Simulation summary

Formula	Symmetry	System	Method	Remark	Result
chalcopyrite GaCuSe2	-	-	r2SCAN+D3(BJ)	-	softest optical mode frequency at q = 0 (negative if unstable) 64.36 cm-1
In2Ga3Sb5	R3m	-	optB88-vdW	doubtful: it includes the strain energy of another functional's geometry	formation energy per atom -0.10 eV atom⁻¹
niobium zirconium oxide (Nb2Zr3O10)	R-3m, No. 166	at a pressure of 2 GPa	MACE-MPA-0 (machine-learned potential)	-	average volume per atom 11.0 Å3/atom
Sc3B5As8	Pm, No. 6	using the Al3B5As8 cell parameters	DFT (LDA)	-	mean density of states in a window of roughly ±0.4 eV centred on EF 0.344 states/eV per atom